Crystal	Case	Functional	Remark	Result
Sn at the coincidence-site interface joining Mo(110) to TiN(001)	A = 0.84 nm² per solute, coincidence lattice of 12:10 surface meshes, azimuthal rotation 26.2°, TiN strained by -1.9% and -4.1%	DFT (PBEsol)	the same calculation in r2SCAN missed its lab check; an idealized interface, with no sites tried inside the TiN; the fracture surfaces are metastable	Rice-Wang strengthening energy per solute atom (positive = strengthening, negative = embrittling), solute remaining on the Mo surface -2.13 eV
W substituting for Rh at the Σ3 (111)[1-10] symmetric tilt grain boundary in CsCl-type RhAl	one solute atom per 0.61 nm²	RPBE	not checked against measurements; the fracture surfaces are metastable	Rice-Wang ΔW$_{sep}$ per solute, no solute migration to a better surface site after cleavage (< 0 embrittling) 0.88 eV
S_Si at the CoSi$_2$(111)/Ru(0001) coincidence interface (Si-terminated CoSi$_2$)	interfacial solute density of one atom per 0.86 nm², 7:13 surface cells in coincidence at 5.2°, ruthenium layer strained by 2% and 2%	DFT (r2SCAN)	this method missed its lab check; an idealized interface, with no sites tried inside the Ru; the conductor would break within itself first	Rice-Wang change in cleavage work per impurity atom (negative when embrittling), impurity left on the CoSi$_2$ side of the cleaved interface -1.47 eV; change in interfacial work of separation ΔW$_{sep}$ per area, solute on the CoSi$_2$ side after fracture -0.28 J/m²
Ti at the coincidence interface of Ru(0001) with Si-terminated 3C-SiC(111)	one solute atom per 0.76 nm², matched at 4:3 surface cells, rotated by 30°, SiC strained by 1.4% and 1.4%	DFT (PBEsol)	the same calculation in r2SCAN missed its lab check; an idealized interface, with no sites tried inside the SiC; a lower, rearranged form on a fracture surface isn't counted; includes a transfer of charge that parted faces wouldn't have	Rice-Wang change in cleavage work per impurity atom (negative when embrittling), impurity left on the SiC side of the cleaved interface 1.58 eV
Cl substituting for Ru at the coincidence interface of RuAl(110) with Ta-terminated WC-type TaN(0001)	A = 1.51 nm² per solute, coincidence lattice of 6:10 surface meshes, azimuthal rotation 24.7°, TaN strained by 1.6% and -0.5%	DFT (PBEsol)	the same calculation in r2SCAN missed its lab check; an idealized interface, with no sites tried inside the TaN; the conductor would break within itself first	Rice-Wang change in cleavage work per impurity atom (negative when embrittling), impurity left on the RuAl side of the cleaved interface -3.62 eV
substitutional Mo on Ni sites at the (110) twin boundary of MnP-type NiSi	Γ = 1/0.68 atoms/nm²	DFT (PBEsol)	not checked against measurements; the fracture surfaces are metastable	Rice-Wang change in work of separation per solute atom, solute at its most stable site on either fracture surface (negative if embrittling) 0.03 eV
Si on the Cu site at the (101)[010] symmetric tilt grain boundary in θ-CuAl$_2$	Γ = 1/0.92 atoms/nm²	RPBE	not checked against measurements; a lower structure of the clean boundary exists	Rice-Wang change in work of separation per solute atom, solute at its most stable site on either fracture surface (negative if embrittling) -0.52 eV
Si_Sc substitutional defect at the Al$_3$Sc(111)/Ti(0001) coincidence-lattice interface	interfacial solute density of one atom per 0.87 nm², 1:4 surface cells in coincidence at 0°, titanium layer strained by -1.6% and -1.6%	RPBE	the same calculation in r2SCAN missed its lab check; an idealized interface, with no sites tried inside the Ti; the conductor would break within itself first	Rice-Wang change in cleavage work per impurity atom (negative when embrittling), impurity left on the Al$_3$Sc side of the cleaved interface 0.98 eV
Zr substituting for Ni at the Σ5 (310)[001] symmetric tilt grain boundary in NiAl with the CsCl structure	Γ = 1/0.78 atoms/nm²	RPBE	not checked against measurements	Rice-Wang change in work of separation per solute atom, solute at its most stable site on either fracture surface (negative if embrittling) -0.31 eV
S_Ru substitutional defect at the Σ7 (321)[-111] symmetric tilt GB in RuAl (CsCl type)	Γ = 1/1.00 atoms/nm²	RPBE	not checked against measurements	Rice-Wang ΔW$_{sep}$ per solute, no solute migration to a better surface site after cleavage (< 0 embrittling) -1.63 eV
Si at the fcc Rh Σ9 (114)[1-10] symmetric tilt GB	Γ = 1/1.23 atoms/nm²	DFT (PBEsol)	only its sign in r2SCAN was checked against measurements; the fracture surfaces are metastable	Rice-Wang ΔW$_{sep}$ per solute, no solute migration to a better surface site after cleavage (< 0 embrittling) -0.49 eV
interstitial F at the coincidence interface of B20 CoSi(001) with Ta-terminated WC-type TaN(0001)	A = 1.54 nm² per solute, coincidence lattice of 8:21 surface meshes, azimuthal rotation 0°, TaN strained by -0.5% and -1.5%	DFT (r2SCAN)	this method missed its lab check; an idealized interface, with no sites tried inside the TaN; may not be fully relaxed; the host has moments that may be an artifact; the interface was relaxed in a higher electronic state; the conductor would break within itself first	Rice-Wang change in cleavage work per impurity atom (negative when embrittling), impurity left on the TaN side of the cleaved interface -3.51 eV; change in interfacial work of separation ΔW$_{sep}$ per area, solute on the TaN side after fracture -0.37 J/m²
P at the hcp Ru (21-31) twin grain boundary	Γ = 1/0.93 atoms/nm²	DFT (PBEsol)	only its sign in r2SCAN was checked against measurements	Rice-Wang ΔW$_{sep}$ per solute, no solute migration to a better surface site after cleavage (< 0 embrittling) -1.13 eV
Si substituting for Ir at the Σ3 (111)[1-10] symmetric tilt grain boundary in CsCl-type IrAl	one solute atom per 0.62 nm²	DFT (r2SCAN)	not checked against measurements; the fracture surfaces are metastable	Rice-Wang change in work of separation per solute atom, solute at its most stable site on either fracture surface (negative if embrittling) -2.06 eV; segregation-induced change in ideal work of fracture per unit area, solute at its most stable site on either fracture surface -0.53 J/m²; free-surface segregation energy ΔE$_{seg}$^FS in IrAl, relative to the solute on a substitutional bulk site, for the most stable site on either fracture surface (negative = segregation favored) -4.51 eV
Zn-doped Σ7 (321)[-111] symmetric tilt grain boundary in fcc Cu	Γ = 1/0.96 atoms/nm²	DFT (r2SCAN)	only its sign was checked against measurements	Rice-Wang ΔW$_{sep}$ per solute, no solute migration to a better surface site after cleavage (< 0 embrittling) -0.10 eV; solute-induced change in work of separation, without solute migration to a more stable surface site -0.02 J/m²
Al substituting for Si at the coincidence interface of C54 TiSi2(001) with Ru(0001)	interface of 1:3 surface cells with one solute atom in each 0.79 nm², lattices rotated 29.9° relative to each other, Ru strain components 2% and 1.4%, shortest cell edge a and longest c	RPBE	the same calculation in r2SCAN missed its lab check; an idealized interface, with no sites tried inside the Ru; the conductor would break within itself first	Rice-Wang change in cleavage work per impurity atom (negative when embrittling), impurity left on the TiSi$_2$ side of the cleaved interface -0.40 eV
Si-segregated W(001)/TiN(001) coincidence interface	A = 0.80 nm² per solute, coincidence lattice of 8:9 surface meshes, azimuthal rotation 45°, TiN strained by -0.2% and -0.2%	DFT (r2SCAN)	this method missed its lab check; an idealized interface, with no sites tried inside the TiN	Rice-Wang change in cleavage work per impurity atom (negative when embrittling), impurity left on the TiN side of the cleaved interface 2.23 eV; change in interfacial work of separation ΔW$_{sep}$ per area, solute on the TiN side after fracture 0.44 J/m²
Si solute at the bcc Mo Σ5 (001) twist grain boundary	Γ = 1/0.99 atoms/nm²	RPBE	only its sign in r2SCAN was checked against measurements	Rice-Wang change in work of separation per solute atom, solute at its most stable site on either fracture surface (negative if embrittling) -0.83 eV
Ir(111)/Si-terminated 3C-SiC(111) coincidence interface containing P	A = 0.77 nm² per solute, coincidence lattice of 4:3 surface meshes, azimuthal rotation 30°, SiC strained by 1.9% and 1.9%	RPBE	the same calculation in r2SCAN missed its lab check; an idealized interface, with no sites tried inside the SiC; the conductor would break within itself first; includes a transfer of charge that parted faces wouldn't have	Rice-Wang change in cleavage work per impurity atom (negative when embrittling), impurity left on the SiC side of the cleaved interface -2.02 eV
H-decorated Mo(110)–bcc Ta(110) coincidence interface	interfacial solute density of one atom per 0.63 nm², 9:8 surface cells in coincidence at 19.5°, tantalum layer strained by 1.1% and 1.1%	DFT (PBEsol)	the same calculation in r2SCAN missed its lab check; an idealized interface, with no sites tried inside the Ta; an atom of the conductor has entered the other material	Rice-Wang strengthening energy per solute atom (positive = strengthening, negative = embrittling), solute remaining on the Ta surface -0.95 eV
interstitial H at the coincidence interface of Si-terminated CoSi2(111) with bcc Ta(110)	interfacial solute density of one atom per 1.22 nm², 5:8 surface cells in coincidence at 24.7°, tantalum layer strained by 0.5% and -1.5%	DFT (r2SCAN)	this method missed its lab check; an idealized interface, with no sites tried inside the Ta; the conductor would break within itself first	Rice-Wang strengthening energy per solute atom (positive = strengthening, negative = embrittling), solute remaining on the Ta surface -0.75 eV; change in work of separation per area for cleavage that leaves the solute on tantalum -0.10 J/m²
Sn at the coincidence interface of Cu(111) with Ta-terminated WC-type TaN(0001)	one solute atom per 0.66 nm², matched at 4:3 surface cells, rotated by 30°, TaN strained by -0.6% and -0.6%	DFT (r2SCAN)	this method missed its lab check; an idealized interface, with no sites tried inside the TaN; the host has moments that may be an artifact; the conductor would break within itself first	Rice-Wang change in cleavage work per impurity atom (negative when embrittling), impurity left on the TaN side of the cleaved interface -1.50 eV; change in interfacial work of separation ΔW$_{sep}$ per area, solute on the TaN side after fracture -0.36 J/m²
Th at the Ir(111)/Ti(0001) coincidence interface	interfacial solute density of one atom per 1.02 nm², 16:13 surface cells in coincidence at 13.9°, titanium layer strained by 2.7% and 2.7%	RPBE	the same calculation in r2SCAN missed its lab check; an idealized interface, with no sites tried inside the Ti; the interface's composition is only metastable; a lower structure may exist; the conductor would break within itself first	Rice-Wang strengthening energy per solute atom (positive = strengthening, negative = embrittling), solute remaining on the Ir surface -3.07 eV
Sn on the Co site at the Σ11 (113)[1-10] symmetric tilt grain boundary in fluorite CoSi$_2$	Γ = 1/0.94 atoms/nm²	DFT (r2SCAN)	not checked against measurements; the host has moments that may be an artifact; the fracture surfaces are metastable	Rice-Wang ΔW$_{sep}$ per solute, no solute migration to a better surface site after cleavage (< 0 embrittling) -2.98 eV; solute-induced change in work of separation, without solute migration to a more stable surface site -0.51 J/m²; surface segregation energy from a substitutional site in bulk CoSi$_2$, solute left at its as-cleaved site (negative if bound) -3.94 eV
(112)[1-10] symmetric tilt GB of C11b WSi$_2$ with an interstitial N solute	Γ = 1/0.82 atoms/nm²	RPBE	not checked against measurements	Rice-Wang change in work of separation per solute atom, solute at its most stable site on either fracture surface (negative if embrittling) -2.07 eV
interstitial B at the coincidence interface of Si-terminated CoSi2(111) with β-Si3N4(0001)	A = 0.49 nm² per solute, coincidence lattice of 4:1 surface meshes, azimuthal rotation 0°, Si$_3$N$_4$ strained by -1.2% and -1.2%	DFT (PBEsol)	the same calculation in r2SCAN missed its lab check; an idealized interface, with no sites tried inside the Si3N4; the fracture surfaces are metastable; includes a transfer of charge that parted faces wouldn't have	Rice-Wang change in cleavage work per impurity atom (negative when embrittling), impurity left on the Si$_3$N$_4$ side of the cleaved interface -2.48 eV
substitutional P on the Sc site at the Σ5 (210)[001] symmetric tilt grain boundary in L1₂-ordered Al$_3$Sc	Γ = 1/1.12 atoms/nm²	DFT (PBEsol)	not checked against measurements; a lower, rearranged form isn't counted	Rice-Wang change in work of separation per solute atom, solute at its most stable site on either fracture surface (negative if embrittling) -0.56 eV
Al-site Si at the commensurate RuAl(110)/TiN(111) heterointerface, Ti-terminated on the TiN side	A = 1.64 nm² per solute, coincidence lattice of 13:21 surface meshes, azimuthal rotation 11.3°, TiN strained by 1.7% and -1.2%	DFT (PBEsol)	the same calculation in r2SCAN missed its lab check; an idealized interface, with no sites tried inside the TiN; the conductor would break within itself first	Rice-Wang change in cleavage work per impurity atom (negative when embrittling), impurity left on the TiN side of the cleaved interface 3.72 eV
S substituting for Ni at the coincidence interface of Pnma NiSi(010) with two sheets of graphene	one solute atom per 1.13 nm², matched at 4:21 surface cells, rotated by 12.6°, graphene strained by 2.4% and 1%	r²SCAN+rVV10	the same calculation in r2SCAN missed its lab check; an idealized interface, with no sites tried inside the graphene	Rice-Wang change in cleavage work per impurity atom (negative when embrittling), impurity left on the NiSi side of the cleaved interface -0.62 eV; change in interfacial work of separation ΔW$_{sep}$ per area, solute on the NiSi side after fracture -0.09 J/m²
RhAl(110)/O-terminated α-quartz SiO₂(0001) coincidence interface with Cl substituted on Rh sites	A = 1.25 nm² per solute, coincidence lattice of 10:6 surface meshes, azimuthal rotation 0°, SiO₂ strained by 0.9% and -1.1%	RPBE	the same calculation in r2SCAN missed its lab check; an idealized interface, with no sites tried inside the SiO2; the partner has distorted; a lower, rearranged form isn't counted; the conductor would break within itself first; the fracture surfaces are metastable; the bare oxygen-rich face may have a lower form	Rice-Wang change in cleavage work per impurity atom (negative when embrittling), impurity left on the RhAl side of the cleaved interface 0.29 eV
Si substituting for Sc at the coincidence interface of Al$_3$Sc(111) with Ta-terminated WC-type TaN(0001)	A = 0.87 nm² per solute, coincidence lattice of 1:4 surface meshes, azimuthal rotation 0°, TaN strained by -1.6% and -1.6%	DFT (PBEsol)	the same calculation in r2SCAN missed its lab check; an idealized interface, with no sites tried inside the TaN; the conductor would break within itself first	Rice-Wang change in cleavage work per impurity atom (negative when embrittling), impurity left on the Al$_3$Sc side of the cleaved interface 0.21 eV
F interstitial at the coincidence interface between tetragonal WSi$_2$(110) and Ta-terminated TaN(0001) (WC structure)	A = 0.71 nm² per solute, coincidence lattice of 4:9 surface meshes, azimuthal rotation 0.2°, TaN strained by 3.1% and 2.3%	DFT (r2SCAN)	this method missed its lab check; an idealized interface, with no sites tried inside the TaN; the host has moments that may be an artifact; the conductor would break within itself first	Rice-Wang change in cleavage work per impurity atom (negative when embrittling), impurity left on the TaN side of the cleaved interface -3.67 eV; change in interfacial work of separation ΔW$_{sep}$ per area, solute on the TaN side after fracture -0.83 J/m²